Q: What does AFQMC on cohesion (with the RPA's size correction) give for tetragonal As4 Ga2 Ge1 Zn1 (I-42m, tetragonal)?
A: The cohesive energy by AFQMC is 3.201 eV per atom and the share of the cohesive energy that comes from correlation is 52 %.

Q: What does AFQMC on cohesion (with the RPA's size correction) give for trigonal Ca1 Cd2 P2 (P-3m1, trigonal)?
A: The cohesive energy by AFQMC is 2.83 eV per atom and the share of the cohesive energy that comes from correlation is 48.2 %.

Task: estimate the AFQMC on cohesion (with the RPA's size correction) result for orthorhombic N2 Si1 Sr1 (Cmce, orthorhombic).
Answer: cohesive energy by AFQMC 5.397 eV per atom and share of the cohesive energy that comes from correlation 40 %

Task: estimate the AFQMC on cohesion (with the RPA's size correction) result for orthorhombic indium monosulfide (Pnnm, orthorhombic).
Answer: cohesive energy by AFQMC 3.50 eV per atom and share of the cohesive energy that comes from correlation 43.1 %

In the lab, CuGaTe2 (I-42d) shows a cohesive energy of 3.239 eV per atom (heat of atomization).
Task: estimate the AFQMC on cohesion (with the RPA's size correction) result for chalcopyrite copper gallium telluride.
Answer: cohesive energy by AFQMC 3.21 eV per atom and share of the cohesive energy that comes from correlation 52.3 %

Q: What does AFQMC on cohesion (with the RPA's size correction) give for orthorhombic C1 N4 Si2 (Aea2, orthorhombic)?
A: The cohesive energy by AFQMC is 5.93 eV per atom and the share of the cohesive energy that comes from correlation is 37 %.

Task: estimate the AFQMC on cohesion (with the RPA's size correction) result for tetragonal Cu1 In2 P1 S2 (I-4m2, tetragonal).
Answer: cohesive energy by AFQMC 3.598 eV per atom and share of the cohesive energy that comes from correlation 46 %

Q: What does AFQMC on cohesion (with the RPA's size correction) give for CuZn2AlSe4 (I-42m)?
A: The cohesive energy by AFQMC is 3.401 eV per atom and the share of the cohesive energy that comes from correlation is 40 %.

Task: estimate the AFQMC on cohesion (with the RPA's size correction) result for Hg3CdS4 (I-42m).
Answer: cohesive energy by AFQMC 2.23 eV per atom and share of the cohesive energy that comes from correlation 54 %

Task: estimate the AFQMC on cohesion (with the RPA's size correction) result for chalcopyrite BeSiAs2 (I-42d).
Answer: cohesive energy by AFQMC 3.85 eV per atom and share of the cohesive energy that comes from correlation 43 %

Q: What does AFQMC on cohesion (with the RPA's size correction) give for chalcopyrite copper gallium sulfide?
A: The cohesive energy by AFQMC is 3.917 eV per atom and the share of the cohesive energy that comes from correlation is 44 %.

Q: What does AFQMC on cohesion (with the RPA's size correction) give for cubic Mg1 O4 Sc2 (Fd-3m, cubic)?
A: The cohesive energy by AFQMC is 6.54 eV per atom and the share of the cohesive energy that comes from correlation is 30 %.

Q: What does AFQMC on cohesion (with the RPA's size correction) give for tetragonal Ag2 Ge1 Mg1 Te4 (I-42m, tetragonal)?
A: The cohesive energy by AFQMC is 2.919 eV per atom and the share of the cohesive energy that comes from correlation is 50 %.

Q: What does AFQMC on cohesion (with the RPA's size correction) give for CaZn2N2 (P-3m1)?
A: The cohesive energy by AFQMC is 3.40 eV per atom and the share of the cohesive energy that comes from correlation is 56 %.

Task: estimate the AFQMC on cohesion (with the RPA's size correction) result for hexagonal Ag1 P1 Sr1 (P63/mmc, hexagonal).
Answer: cohesive energy by AFQMC 3.44 eV per atom and share of the cohesive energy that comes from correlation 50 %

Task: estimate the AFQMC on cohesion (with the RPA's size correction) result for rhombohedral As1 In1 Te1 Zn1 (R3m, rhombohedral).
Answer: cohesive energy by AFQMC 2.78 eV per atom and share of the cohesive energy that comes from correlation 48.8 %

Task: estimate the AFQMC on cohesion (with the RPA's size correction) result for tetragonal O6 Sr2 Te1 Zn1 (I4/m, tetragonal).
Answer: cohesive energy by AFQMC 4.63 eV per atom and share of the cohesive energy that comes from correlation 44.3 %

Q: What does AFQMC on cohesion (with the RPA's size correction) give for cubic BaSnO3 (Pm-3m)?
A: The cohesive energy by AFQMC is 5.22 eV per atom and the share of the cohesive energy that comes from correlation is 41 %.